Calculated properties

Formula	Functional	Remark	Result
reaction CCCC* → CCC* + C* on Si-terminated C54-TiSi₂(111)	harmonic transition-state theory on RPBE//rev-vdW-DF2	the surface itself rearranges	log10 of the forward rate constant in s⁻¹ at 200 °C 1.3; log10 of the forward rate constant in s⁻¹ at 300 °C 3.5; log10 of the forward rate constant in s⁻¹ at 400 °C 5.0; log10 of the reverse reaction rate per site in s⁻¹ at unit coverages and 300 °C 0.7
elementary step H₂* → 2H* on the Mo(110) surface	harmonic transition-state theory on RPBE//rev-vdW-DF2	it probably has a faster way to split	log10 of the forward rate constant in s⁻¹ at 200 °C 12.9; log10 of the forward rate constant in s⁻¹ at 300 °C 12.9; log10 of the forward rate constant in s⁻¹ at 400 °C 12.9; log10 of the reverse reaction rate per site in s⁻¹ at unit coverages and 300 °C 5.2; base-10 logarithm of the reactive sticking coefficient at 300 °C -0.3
RuCl(CO)(ads) → RuCl(ads) + CO(ads) on Ru(0001)	harmonic transition-state theory on RPBE//rev-vdW-DF2	-	log10 of the forward rate constant in s⁻¹ at 200 °C 7.5; log10 of the forward rate constant in s⁻¹ at 300 °C 8.5; log10 of the forward rate constant in s⁻¹ at 400 °C 9.2; log10 of the reverse reaction rate per site in s⁻¹ at unit coverages and 300 °C 5.7
decomposition of surface-bound CH₃C(O)CHCHCHCH to surface-bound CH₃C(O)CHCHCHC and hydrogen adatom on Rh(211)	harmonic transition-state theory on r2SCAN+rVV10//rev-vdW-DF2	the same calculation in rev-vdW-DF2 missed its lab check on barriers; the slab's lower magnetic state isn't used	log10 of the forward rate constant in s⁻¹ at 200 °C 12.7; log10 of the forward rate constant in s⁻¹ at 300 °C 12.7; log10 of the forward rate constant in s⁻¹ at 400 °C 12.8; log10 of the reverse reaction rate per site in s⁻¹ at unit coverages and 300 °C 5.6
the reaction Al(C2H5)2* + ScI3* → Al(C2H5)2I* + ScI2* on Al/Sc-terminated Al3Sc(111)	harmonic transition-state theory on RPBE//rev-vdW-DF2	a lower path, on which other bonds change too, may exist	lg(kf/s⁻¹) at 200 °C, site-normalised, unit coverages -1.4; lg(kf/s⁻¹) at 300 °C, site-normalised, unit coverages 0.9; lg(kf/s⁻¹) at 400 °C, site-normalised, unit coverages 2.6
cyclo[CH(SiH)CHCHCHCH]* ⟶ cyclo[CH(Si)CHCHCHCH]* + H* on NbSi₂(10-12) with Si termination	harmonic transition-state theory on optB88-vdW//rev-vdW-DF2	the same calculation in rev-vdW-DF2 missed its lab check on barriers	log10 of the forward rate constant in s⁻¹ at 200 °C 13.0; log10 of the forward rate constant in s⁻¹ at 300 °C 13.0; log10 of the forward rate constant in s⁻¹ at 400 °C 13.0; log10 of the reverse reaction rate per site in s⁻¹ at unit coverages and 300 °C 9.7
the reaction HCN* → CN* + H* on Cu(111)	harmonic transition-state theory on RPBE//rev-vdW-DF2	the reactant is unbound in this method, so this means little	log10 of the forward rate constant in s⁻¹ at 200 °C 3.4; log10 of the forward rate constant in s⁻¹ at 300 °C 5.0; log10 of the forward rate constant in s⁻¹ at 400 °C 6.2
elementary step SiH₂N(CH₃)₂* → N(CH₃)₂* + SiH₂* on NiSi(111) with mixed Ni/Si termination	harmonic transition-state theory on RPBE//rev-vdW-DF2	-	log10 of the forward rate constant in s⁻¹ at 200 °C 6.9; log10 of the forward rate constant in s⁻¹ at 300 °C 8.0; log10 of the forward rate constant in s⁻¹ at 400 °C 8.8; log10 of the reverse reaction rate per site in s⁻¹ at unit coverages and 300 °C 4.6
*NH₃ + *O → *NH₂ + *OH on W(110)	harmonic transition-state theory on RPBE//rev-vdW-DF2	a lower minimum lies just before the saddle	lg(kf/s⁻¹) at 200 °C, site-normalised, unit coverages 1.5; lg(kf/s⁻¹) at 300 °C, site-normalised, unit coverages 3.4; lg(kf/s⁻¹) at 400 °C, site-normalised, unit coverages 4.7
splitting of chemisorbed AlBrCl₂ into adsorbed AlBrCl and a chlorine adatom on Al-terminated Al₃Ta(110)	harmonic transition-state theory on RPBE//rev-vdW-DF2	-	log10 of the forward rate constant in s⁻¹ at 200 °C 8.9; log10 of the forward rate constant in s⁻¹ at 300 °C 9.6; log10 of the forward rate constant in s⁻¹ at 400 °C 10.1; log10 of the reverse reaction rate per site in s⁻¹ at unit coverages and 300 °C 12.1; base-10 logarithm of the reactive sticking coefficient at 300 °C 0.0
step AlI* + H* ⟶ HI* + Al* on the mixed Al/Co-terminated CoAl(110) slab	harmonic transition-state theory on optB88-vdW//rev-vdW-DF2	the same calculation in rev-vdW-DF2 missed its lab check on barriers; no saddle, and the path may rise further	lg(kf/s⁻¹) at 200 °C, site-normalised, unit coverages -9.3; lg(kf/s⁻¹) at 300 °C, site-normalised, unit coverages -5.3; lg(kf/s⁻¹) at 400 °C, site-normalised, unit coverages -2.4
reaction Mo((CH3)3CNH)(NH2)* → Mo((CH3)3CN)(NH2)* + H* on Mo/N-terminated β-Mo2N(001)	harmonic transition-state theory on r2SCAN+rVV10//rev-vdW-DF2	the same calculation in rev-vdW-DF2 missed its lab check on barriers; the program warned about an electronic state; the barrier may be too low, as DFT didn't follow the whole path	log10 of the forward rate constant in s⁻¹ at 200 °C 4.9; log10 of the forward rate constant in s⁻¹ at 300 °C 6.4; log10 of the forward rate constant in s⁻¹ at 400 °C 7.5; log10 of the reverse reaction rate per site in s⁻¹ at unit coverages and 300 °C -0.2
decomposition of surface-bound Ir(CH₂CHCH₂) to surface-bound Ir(CH₂CHCH) and hydrogen adatom on Ir(211)	harmonic transition-state theory on optB88-vdW//rev-vdW-DF2	the same calculation in rev-vdW-DF2 missed its lab check on barriers	log10 of the forward rate constant in s⁻¹ at 200 °C 8.4; log10 of the forward rate constant in s⁻¹ at 300 °C 9.2; log10 of the forward rate constant in s⁻¹ at 400 °C 9.7; log10 of the reverse reaction rate per site in s⁻¹ at unit coverages and 300 °C 5.9
the reaction CH2C* → CHC* + H* on Al-terminated θ-CuAl2(001)	harmonic transition-state theory on r2SCAN+rVV10//rev-vdW-DF2	the same calculation in rev-vdW-DF2 missed its lab check on barriers	log10 of the forward rate constant in s⁻¹ at 200 °C -2.2; log10 of the forward rate constant in s⁻¹ at 300 °C 0.5; log10 of the forward rate constant in s⁻¹ at 400 °C 2.4
CH₂NC dissociation into CH₂ and CN on the Ni-terminated (100) surface of δ-Ni₂Si (lattice axes b < a < c)	harmonic transition-state theory on r2SCAN+rVV10//rev-vdW-DF2	the same calculation in rev-vdW-DF2 missed its lab check on barriers	log10 of the forward rate constant in s⁻¹ at 200 °C 6.0; log10 of the forward rate constant in s⁻¹ at 300 °C 7.2; log10 of the forward rate constant in s⁻¹ at 400 °C 8.0; log10 of the reverse reaction rate per site in s⁻¹ at unit coverages and 300 °C 2.5
the reaction Al(C2H5)(Cp)* → Al(C2H5)* + (Cp)* on Al-terminated RuAl(100)	harmonic transition-state theory on r2SCAN+rVV10//rev-vdW-DF2	the same calculation in rev-vdW-DF2 missed its lab check on barriers; the barrier may be too low, as DFT didn't follow the whole path	log10 of the forward rate constant in s⁻¹ at 200 °C -1.6; log10 of the forward rate constant in s⁻¹ at 300 °C 1.0; log10 of the forward rate constant in s⁻¹ at 400 °C 2.8; log10 of the reverse reaction rate per site in s⁻¹ at unit coverages and 300 °C 4.1